MEAM (force field) predicts that VNi5 [Cmmm] (-1.5% uniaxial strain along [001]) (remark: doubtful: it relaxed to a cell whose proportions differ from the given one's by over 8%) has an atomic volume of 12 A^3/atom. GGA-PBEsol gives AlMn2W [P4/mmm] (remark: doubtful) a spin polarization near the Fermi level of -52.68 %, a magnetocrystalline anisotropy energy (positive for an easy axis) of -0.058 meV/atom and a MCA energy density (+ easy axis, − easy plane) of -0.741 MJ/m³. MS1 predicts that Ti6Nb3FeRu2 [Cmmm] has a DOS near EF (about ±0.4 eV) of 0.814 states/eV per atom. r²SCAN predicts that PtPdYb2Sb2 [P-4m2] has a bulk modulus B of 89 GPa.